optB88-vdW gives MoW3Se2Te6 (#6) an atomic volume of 26.5 Å3/atom. LDA+SOC gives ScBiO3 (#161) (-1.5% biaxial strain in the (0001) plane, other dimensions held) a calculated bandgap of 2.66 eV. HSE06@PBE gives Hf2SrBaO6 (#123) (-1.5% biaxial strain in the (001) plane) a calculated lowest direct band-gap energy E_dir of 5.666 eV. PBE+U gives VCsSiO4 (#173) a unit cell dimension a of 5.625 Å and a lattice constant c of 9.330 Å. LDA predicts that TiPbO3 (#99) (+2.4% biaxial strain in the (001) plane) (remark: without LO-TO splitting) has a highest optical phonon frequency at Γ of 588 cm^-1. As measured, unstrained TiPbO3 (tetragonal, P4mm) has a highest zone-centre phonon of 794 cm⁻¹ (single crystal, A1(LO3) mode, Raman). AM05 gives MoW2Nb (#10) (+2% biaxial strain in the (001) plane, other dimensions held) an electronic density of states near the Fermi level (within about 0.2 eV) of 0.426 states/eV per atom, a mean magnitude of the group velocity on the Fermi surface of 7.499 10⁵ m/s, an elastic strain energy of 24.21 meV/atom and an average in-plane stress (σxx + σyy)/2 (tensile > 0) of 11.71 GPa. GGA-PBEsol predicts that Ti3Hf4N7 (#166) (+3% uniaxial strain along [0001]) has an atomic volume of 10.7 Å3/atom. GGA-PBE predicts that SnGe4Si (#44) (-2% biaxial strain in the (001) plane) has an average in-plane stress (σxx + σyy)/2 (tensile > 0) of -2.230 GPa.